First-principles data

Q: What does HSE06 give for Pb3SnSeSTe2 (Pm) (2/2 superlattice)?
A: The refractive index at 193 nm is 1.079 and the extinction coefficient at 193 nm is 1.628.